DFT results

According to DD-RSH-CAM with spin-orbit coupling, aragonite-type lanthanum borate has a calculated bandgap of 8.40 eV. According to HSE06, of the electrons alone, at long wavelengths, KLuO2 in R-3m has a birefringence Δn of 0.121 and an index of refraction (n) of 1.800. At the HSE06 level, Cd2MgTe4Zn in I-4 shows a HSE06 BTE lattice thermal conductivity κL in the best-conducting direction at room temperature of 5.45 W/(m·K) and a HSE06 gain in phonon thermal conductivity at room temperature on removing isotope scattering of 1.7 %. At the HSE06 level, As2In2Sr in P63/mmc shows a calculated bandgap of 0.27 eV.